Relaxed structures from a DFT study of Si2H6 adsorbed on Ni-terminated δ-Ni2Si(100) (axes b < a < c) precovered with 2.9 PF3 per nm²

They can include metastable forms and reference structures, such as a clean host or a free molecule. Learned potentials proposed many of the starting structures, and made any amorphous part.

A slab (F9H6Ni48P3Si26), relaxed in rev-vdW-DF2 with the first 32 atoms held:
92
Lattice="10.2355 0 0 -0.551 10.2207 0 0 0 22.5" pbc="T T F"
Ni 0.311 1.679 6
Ni 7.85 4.234 6
Ni 5.154 6.789 6
Ni 2.457 9.344 6
Ni 4.737 0.949 6.646
Ni 2.041 3.504 6.646
Ni 9.58 6.059 6.646
Ni 6.883 8.614 6.646
Si 9.008 0.055 6.872
Si 6.311 2.61 6.872
Si 3.615 5.165 6.872
Si 0.918 7.72 6.872
Si 2.542 1.332 7.232
Si -0.155 3.887 7.232
Si 7.384 6.443 7.232
Si 4.687 8.998 7.232
Ni 8.507 2.226 7.459
Ni 5.81 4.782 7.459
Ni 3.114 7.337 7.459
Ni 0.417 9.892 7.459
Ni 6.777 0.401 8.104
Ni 4.081 2.956 8.104
Ni 1.384 5.511 8.104
Ni 8.923 8.067 8.104
Ni 0.762 2.154 8.508
Ni 8.3 4.709 8.508
Ni 5.604 7.264 8.508
Ni 2.907 9.819 8.508
Ni 9.268 0.329 9.154
Ni 6.571 2.884 9.154
Ni 3.874 5.439 9.154
Ni 1.178 7.994 9.154
Si 4.989 1.217 9.27
Si 2.304 3.783 9.303
Si 9.848 6.343 9.341
Si 7.15 8.885 9.31
Si 8.764 2.495 9.732
Si 6.04 5.048 9.743
Si 3.36 7.587 9.733
Si 0.639 10.121 9.814
Ni 2.77 1.578 9.898
Ni 0.111 4.164 9.911
Ni 7.614 6.685 9.916
Ni 4.934 9.248 9.896
Ni 7.284 0.852 10.575
Ni 4.5 3.479 10.587
Ni 9.319 8.473 10.572
Ni 1.866 6.051 10.702
Ni 7.815 4.21 11.03
Ni 0.244 1.7 11.093
Ni 5.07 6.717 11.12
Ni 2.477 9.26 11.082
Ni 4.677 0.893 11.467
Ni 2.026 3.447 11.51
Ni 6.827 8.569 11.524
Ni 9.535 6.004 11.559
Si 6.244 2.543 11.86
Si 2.508 1.279 12.225
Si 10.019 3.825 12.177
Si 3.54 5.085 12.208
Si 7.324 6.405 12.214
Si 4.658 8.951 12.186
Ni 0.374 9.839 12.235
Si 8.37 10.198 12.18
Si 0.828 7.612 12.275
Ni 8.445 2.214 12.577
Ni 5.803 4.731 12.587
Ni 3.082 7.324 12.699
Ni 6.697 0.384 12.92
Ni 4.064 2.88 12.939
Ni 1.309 5.345 13.018
Ni 8.842 8.015 12.96
H 8.618 2.807 14.013
H 6.386 4.943 14.021
H 6.37 0.369 14.445
H 4.073 2.55 14.465
Si 7.244 1.871 14.576
Si 5.536 3.503 14.582
P 3.333 7.88 14.697
P 1.254 4.587 14.963
P 8.606 7.934 15.022
F 0.952 3.042 15.141
F 3.235 9.411 15.083
F 4.7 7.54 15.414
F 8.035 6.613 15.678
F 7.624 8.948 15.732
F 2.365 7.359 15.832
H 7.903 1.53 15.874
H 5.18 4.135 15.888
F 2.524 4.633 15.905
F 0.189 5.117 16.003
F -0.39 8.143 15.976

A slab (F9H6Ni48P3Si26), relaxed in rev-vdW-DF2 with the first 32 atoms held:
92
Lattice="10.2355 0 0 -0.551 10.2207 0 0 0 22.5" pbc="T T F"
Ni 0.311 1.679 6
Ni 7.85 4.234 6
Ni 5.154 6.789 6
Ni 2.457 9.344 6
Ni 4.737 0.949 6.646
Ni 2.041 3.504 6.646
Ni 9.58 6.059 6.646
Ni 6.883 8.614 6.646
Si 9.008 0.055 6.872
Si 6.311 2.61 6.872
Si 3.615 5.165 6.872
Si 0.918 7.72 6.872
Si 2.542 1.332 7.232
Si -0.155 3.887 7.232
Si 7.384 6.443 7.232
Si 4.687 8.998 7.232
Ni 8.507 2.226 7.459
Ni 5.81 4.782 7.459
Ni 3.114 7.337 7.459
Ni 0.417 9.892 7.459
Ni 6.777 0.401 8.104
Ni 4.081 2.956 8.104
Ni 1.384 5.511 8.104
Ni 8.923 8.067 8.104
Ni 0.762 2.154 8.508
Ni 8.3 4.709 8.508
Ni 5.604 7.264 8.508
Ni 2.907 9.819 8.508
Ni 9.268 0.329 9.154
Ni 6.571 2.884 9.154
Ni 3.874 5.439 9.154
Ni 1.178 7.994 9.154
Si 5.007 1.229 9.342
Si 2.305 3.782 9.299
Si 9.833 6.327 9.271
Si 7.136 8.893 9.307
Si 6.044 5.042 9.736
Si 3.368 7.58 9.743
Si 0.673 10.162 9.73
Si 8.727 2.464 9.808
Ni 2.806 1.612 9.911
Ni 0.079 4.133 9.896
Ni 7.618 6.702 9.899
Ni 4.915 9.237 9.926
Ni 7.165 0.819 10.563
Ni 1.884 5.961 10.588
Ni 9.349 8.592 10.573
Ni 4.588 3.466 10.702
Ni 2.434 9.304 11.034
Ni 0.342 1.613 11.091
Ni 7.769 4.257 11.076
Ni 5.081 6.7 11.131
Ni 1.986 3.489 11.503
Ni 9.524 6.004 11.469
Ni 6.837 8.557 11.521
Ni 4.689 0.895 11.564
Si 0.857 7.653 11.866
Si 8.392 10.188 12.146
Si 2.482 1.262 12.171
Ni 8.463 2.188 12.22
Si 6.212 2.51 12.243
Si -0.204 3.857 12.219
Si 3.537 5.085 12.215
Si 7.33 6.413 12.197
Si 4.656 8.943 12.24
Ni 3.064 7.329 12.604
Ni 0.408 9.831 12.588
Ni 5.8 4.736 12.689
Ni 1.306 5.496 12.934
Ni 8.904 7.994 12.921
Ni 6.752 0.328 12.955
Ni 3.909 2.865 13.02
H 3.237 7.908 14.047
H 0.971 10.033 14.035
H 8.891 7.67 14.445
H 0.957 5.473 14.454
Si 1.842 6.977 14.592
Si 0.124 8.603 14.586
P 6.321 4.845 14.707
P 3.092 2.695 14.937
P 6.993 0.108 15.005
F 1.513 2.686 15.053
F 7.82 5.14 15.121
F 6.141 3.585 15.647
F 5.614 5.917 15.623
F 6.547 8.868 15.602
F 8.287 0.713 15.685
F 3.344 1.393 15.795
H 2.484 6.622 15.895
H -0.257 9.226 15.89
F 5.936 0.671 16.028
F 3.359 3.772 16.066

A slab (F9H6Ni48P3Si26), relaxed in rev-vdW-DF2 with the first 32 atoms held:
92
Lattice="10.2355 0 0 -0.551 10.2207 0 0 0 22.5" pbc="T T F"
Ni 0.311 1.679 6
Ni 7.85 4.234 6
Ni 5.154 6.789 6
Ni 2.457 9.344 6
Ni 4.737 0.949 6.646
Ni 2.041 3.504 6.646
Ni 9.58 6.059 6.646
Ni 6.883 8.614 6.646
Si 9.008 0.055 6.872
Si 6.311 2.61 6.872
Si 3.615 5.165 6.872
Si 0.918 7.72 6.872
Si 2.542 1.332 7.232
Si -0.155 3.887 7.232
Si 7.384 6.443 7.232
Si 4.687 8.998 7.232
Ni 8.507 2.226 7.459
Ni 5.81 4.782 7.459
Ni 3.114 7.337 7.459
Ni 0.417 9.892 7.459
Ni 6.777 0.401 8.104
Ni 4.081 2.956 8.104
Ni 1.384 5.511 8.104
Ni 8.923 8.067 8.104
Ni 0.762 2.154 8.508
Ni 8.3 4.709 8.508
Ni 5.604 7.264 8.508
Ni 2.907 9.819 8.508
Ni 9.268 0.329 9.154
Ni 6.571 2.884 9.154
Ni 3.874 5.439 9.154
Ni 1.178 7.994 9.154
Si 5.007 1.229 9.342
Si 2.305 3.782 9.299
Si 9.833 6.327 9.271
Si 7.136 8.893 9.307
Si 6.044 5.042 9.736
Si 3.368 7.58 9.742
Si 0.674 10.162 9.73
Si 8.727 2.464 9.808
Ni 2.806 1.612 9.911
Ni 0.079 4.133 9.896
Ni 7.618 6.702 9.899
Ni 4.915 9.237 9.926
Ni 7.165 0.819 10.563
Ni 1.884 5.962 10.588
Ni 9.349 8.592 10.573
Ni 4.588 3.466 10.702
Ni 2.435 9.304 11.034
Ni 0.342 1.613 11.091
Ni 7.769 4.258 11.076
Ni 5.081 6.701 11.131
Ni 1.987 3.489 11.503
Ni 9.524 6.004 11.469
Ni 6.837 8.557 11.521
Ni 4.689 0.896 11.564
Si 0.857 7.654 11.866
Si 8.392 10.188 12.145
Si 2.482 1.263 12.171
Ni 8.463 2.188 12.22
Si 6.212 2.51 12.243
Si -0.204 3.857 12.219
Si 3.537 5.085 12.215
Si 7.33 6.414 12.197
Si 4.656 8.943 12.24
Ni 3.064 7.329 12.605
Ni 0.408 9.831 12.588
Ni 5.8 4.737 12.688
Ni 1.306 5.496 12.934
Ni 8.904 7.994 12.921
Ni 6.752 0.328 12.955
Ni 3.909 2.865 13.02
H 3.236 7.908 14.048
H 0.97 10.033 14.036
H 8.89 7.67 14.445
H 0.956 5.472 14.453
Si 1.841 6.977 14.592
Si 0.123 8.604 14.586
P 6.317 4.85 14.708
P 3.092 2.693 14.937
P 6.996 0.117 15.005
F 1.513 2.687 15.053
F 7.814 5.151 15.124
F 6.141 3.589 15.648
F 5.605 5.92 15.62
F 6.556 8.88 15.609
F 8.29 0.728 15.681
F 3.341 1.388 15.791
H 2.482 6.622 15.895
H -0.258 9.226 15.89
F 5.939 0.682 16.028
F 3.36 3.765 16.07

A slab (F9H6Ni48P3Si26), relaxed in rev-vdW-DF2 with the first 32 atoms held:
92
Lattice="10.2355 0 0 -0.551 10.2207 0 0 0 22.5" pbc="T T F"
Ni 0.311 1.679 6
Ni 7.85 4.234 6
Ni 5.154 6.789 6
Ni 2.457 9.344 6
Ni 4.737 0.949 6.646
Ni 2.041 3.504 6.646
Ni 9.58 6.059 6.646
Ni 6.883 8.614 6.646
Si 9.008 0.055 6.872
Si 6.311 2.61 6.872
Si 3.615 5.165 6.872
Si 0.918 7.72 6.872
Si 2.542 1.332 7.232
Si -0.155 3.887 7.232
Si 7.384 6.443 7.232
Si 4.687 8.998 7.232
Ni 8.507 2.226 7.459
Ni 5.81 4.782 7.459
Ni 3.114 7.337 7.459
Ni 0.417 9.892 7.459
Ni 6.777 0.401 8.104
Ni 4.081 2.956 8.104
Ni 1.384 5.511 8.104
Ni 8.923 8.067 8.104
Ni 0.762 2.154 8.508
Ni 8.3 4.709 8.508
Ni 5.604 7.264 8.508
Ni 2.907 9.819 8.508
Ni 9.268 0.329 9.154
Ni 6.571 2.884 9.154
Ni 3.874 5.439 9.154
Ni 1.178 7.994 9.154
Si 5.004 1.234 9.338
Si 2.307 3.774 9.313
Si 9.829 6.328 9.262
Si 7.145 8.895 9.314
Si 8.756 2.473 9.733
Si 3.369 7.606 9.738
Si 0.651 10.155 9.738
Si 6.039 5.008 9.814
Ni 2.771 1.576 9.919
Ni 0.089 4.139 9.894
Ni 7.608 6.692 9.905
Ni 4.952 9.277 9.913
Ni 4.477 3.368 10.568
Ni 1.884 5.962 10.567
Ni 9.339 8.591 10.584
Ni 7.266 0.936 10.709
Ni 2.424 9.331 11.03
Ni 0.254 1.602 11.094
Ni 7.874 4.121 11.111
Ni 5.096 6.812 11.081
Ni 1.977 3.459 11.529
Ni 9.513 6.014 11.458
Ni 6.859 8.569 11.532
Ni 4.688 0.908 11.554
Si 0.848 7.661 11.852
Si 2.489 1.307 12.232
Si -0.199 3.861 12.184
Ni 5.77 4.735 12.233
Si 3.525 5.088 12.159
Si 7.348 6.395 12.23
Si 4.631 8.942 12.179
Si 8.381 10.181 12.203
Si 6.246 2.507 12.281
Ni 3.052 7.322 12.545
Ni 0.411 9.85 12.593
Ni 8.527 2.179 12.705
Ni 1.297 5.504 12.909
Ni 8.912 7.99 12.939
Ni 6.677 0.27 13.035
Ni 4.016 2.923 12.955
H 3.227 7.898 13.979
H 0.994 10.054 14.03
H 0.977 5.49 14.438
H 8.925 7.655 14.463
Si 1.858 6.985 14.561
Si 0.146 8.608 14.584
P 9.146 2.376 14.691
F 0.436 2.641 15.025
P 3.928 3.01 15.024
P 5.811 10.012 15.045
F 4.435 9.345 15.465
F 8.517 3.52 15.575
F 8.985 1.179 15.714
F 2.896 3.966 15.74
F 6.757 8.955 15.738
F 3.591 1.7 15.847
F 5.21 3.463 15.827
H 2.527 6.654 15.855
H -0.216 9.223 15.896
F 6.374 0.889 16.18

A slab (F9H6Ni48P3Si26), relaxed in rev-vdW-DF2 with the first 32 atoms held:
92
Lattice="10.2355 0 0 -0.551 10.2207 0 0 0 27.5" pbc="T T F"
Ni 0.311 1.679 6
Ni 7.85 4.234 6
Ni 5.154 6.789 6
Ni 2.457 9.344 6
Ni 4.737 0.949 6.646
Ni 2.041 3.504 6.646
Ni 9.58 6.059 6.646
Ni 6.883 8.614 6.646
Si 9.008 0.055 6.872
Si 6.311 2.61 6.872
Si 3.615 5.165 6.872
Si 0.918 7.72 6.872
Si 2.542 1.332 7.232
Si -0.155 3.887 7.232
Si 7.384 6.443 7.232
Si 4.687 8.998 7.232
Ni 8.507 2.226 7.459
Ni 5.81 4.782 7.459
Ni 3.114 7.337 7.459
Ni 0.417 9.892 7.459
Ni 6.777 0.401 8.104
Ni 4.081 2.956 8.104
Ni 1.384 5.511 8.104
Ni 8.923 8.067 8.104
Ni 0.762 2.154 8.508
Ni 8.3 4.709 8.508
Ni 5.604 7.264 8.508
Ni 2.907 9.819 8.508
Ni 9.268 0.329 9.154
Ni 6.571 2.884 9.154
Ni 3.874 5.439 9.154
Ni 1.178 7.994 9.154
Si 4.998 1.224 9.322
Si 2.295 3.775 9.305
Si 9.836 6.327 9.297
Si 7.143 8.89 9.326
Si 8.723 2.454 9.8
Si 6.032 5.013 9.796
Si 3.346 7.581 9.778
Si 0.635 10.127 9.795
Ni 2.773 1.577 9.906
Ni 0.074 4.128 9.905
Ni 7.616 6.687 9.906
Ni 4.923 9.246 9.918
Ni 1.808 5.955 10.529
Ni 7.18 0.823 10.579
Ni 4.481 3.393 10.576
Ni 9.335 8.494 10.575
Ni 0.341 1.715 11.052
Ni 7.882 4.262 11.054
Ni 5.197 6.831 11.052
Ni 2.493 9.387 11.053
Ni 4.717 0.946 11.543
Ni 2.01 3.485 11.523
Ni 9.56 6.027 11.512
Ni 6.884 8.594 11.55
Si 0.867 7.663 12.124
Si 2.527 1.324 12.221
Ni 8.476 2.191 12.242
Si 6.234 2.543 12.248
Si -0.179 3.864 12.231
Ni 5.793 4.762 12.249
Si 3.554 5.107 12.153
Si 7.378 6.426 12.223
Ni 3.098 7.318 12.234
Si 4.682 8.991 12.225
Ni 0.396 9.878 12.252
Si 8.391 10.191 12.268
Ni 1.344 5.48 12.858
Ni 6.739 0.368 12.974
Ni 4.018 2.95 12.966
Ni 8.929 7.996 12.965
P 6.614 0.295 15.041
P 3.65 3.154 15.003
P 9.228 7.607 14.986
F 0.214 6.662 15.359
F 2.793 4.402 15.472
F 5.188 0.357 15.72
F 2.823 2.048 15.769
F 8.136 6.854 15.837
F 6.595 9.241 15.808
F 7.327 1.394 15.917
F 4.834 3.315 16.032
F 9.556 8.771 15.999
H 0.03 1.677 16.98
H 2.228 9.783 18.068
Si 0.099 1.256 18.413
H 9.401 0.107 18.614
H 3.207 1.815 18.859
Si 2.29 0.642 18.979
H 9.877 2.394 19.264
H 2.343 0.14 20.384

A slab (F9H6Ni48P3Si26), relaxed in rev-vdW-DF2 with the first 32 atoms held:
92
Lattice="10.2355 0 0 -0.551 10.2207 0 0 0 27.5" pbc="T T F"
Ni 0.311 1.679 6
Ni 7.85 4.234 6
Ni 5.154 6.789 6
Ni 2.457 9.344 6
Ni 4.737 0.949 6.646
Ni 2.041 3.504 6.646
Ni 9.58 6.059 6.646
Ni 6.883 8.614 6.646
Si 9.008 0.055 6.872
Si 6.311 2.61 6.872
Si 3.615 5.165 6.872
Si 0.918 7.72 6.872
Si 2.542 1.332 7.232
Si -0.155 3.887 7.232
Si 7.384 6.443 7.232
Si 4.687 8.998 7.232
Ni 8.507 2.226 7.459
Ni 5.81 4.782 7.459
Ni 3.114 7.337 7.459
Ni 0.417 9.892 7.459
Ni 6.777 0.401 8.104
Ni 4.081 2.956 8.104
Ni 1.384 5.511 8.104
Ni 8.923 8.067 8.104
Ni 0.762 2.154 8.508
Ni 8.3 4.709 8.508
Ni 5.604 7.264 8.508
Ni 2.907 9.819 8.508
Ni 9.268 0.329 9.154
Ni 6.571 2.884 9.154
Ni 3.874 5.439 9.154
Ni 1.178 7.994 9.154
Si 4.998 1.222 9.322
Si 2.296 3.776 9.304
Si 9.837 6.328 9.303
Si 7.142 8.889 9.322
Si 8.725 2.457 9.795
Si 6.03 5.014 9.796
Si 3.343 7.578 9.783
Si 0.638 10.125 9.794
Ni 2.775 1.577 9.906
Ni 0.075 4.131 9.904
Ni 7.615 6.688 9.908
Ni 4.921 9.243 9.921
Ni 1.806 5.956 10.532
Ni 7.18 0.827 10.574
Ni 4.478 3.395 10.577
Ni 9.339 8.488 10.574
Ni 0.341 1.715 11.049
Ni 7.884 4.266 11.051
Ni 5.19 6.828 11.056
Ni 2.495 9.382 11.055
Ni 4.72 0.938 11.544
Ni 2.013 3.484 11.519
Ni 9.559 6.031 11.519
Ni 6.874 8.594 11.545
Si 2.528 1.319 12.218
Ni 8.478 2.197 12.238
Si 6.236 2.543 12.223
Si -0.179 3.864 12.224
Ni 5.792 4.76 12.248
Si 3.551 5.101 12.189
Si 7.373 6.428 12.225
Ni 3.093 7.314 12.243
Si 0.86 7.655 12.174
Si 4.682 8.991 12.24
Ni 0.397 9.874 12.245
Si 8.395 10.197 12.215
Ni 1.344 5.471 12.862
Ni 6.755 0.375 12.974
Ni 4.021 2.936 12.964
Ni 8.912 8.011 12.962
P 6.863 0.475 15.046
P 3.614 3.051 14.997
P 9.133 7.662 14.998
F 2.189 3.609 15.41
F 9.84 6.306 15.416
F 8.261 0.252 15.75
F 6.501 1.835 15.766
F 3.589 1.742 15.881
F 4.48 3.959 15.949
F 7.872 7.54 15.94
F -0.239 8.632 15.89
F 5.451 9.731 15.95
H 2.672 9.303 17.146
Si 2.465 9.627 18.591
H 1.793 0.256 18.712
H 5.105 1.814 18.74
H 2.23 8.353 19.333
H 5.563 9.905 19.304
Si 4.887 0.522 19.46
H 4.692 0.814 20.911
